Simulation summary

Sr3SnO4 in Amm2, no. 38 was studied in PBEsol (remark: without LO-TO splitting), where its top optical phonon equals 434 cm-1.
Sc2AsN in P4/mmm, no. 123 was studied in r²SCAN-L, where its volume equals 16.2 Å³/atom.